FePd2SeS (Ima2) by DFT (r2SCAN) (remark: doubtful: it includes the strain energy of another functional's geometry) → E$_{form}$ -0.2 eV per atom